With r2SCAN+rVV10, we obtain for Cl6RuTlZn [P312] a per-atom electron population of the occupied Tl(6s) states of 2.0, a centroid of the occupied Tl 6s PDOS (E_VBM = 0) of -3.92 eV, a per-atom electron population of the occupied Tl(6p) states of 0.7, a per-atom electron population of the occupied Zn(3d) states of 10, a centroid of the occupied Zn 3d PDOS (E_VBM = 0) of -6.42 eV and a per-atom electron population of the occupied Ru(4d) states of 6.6.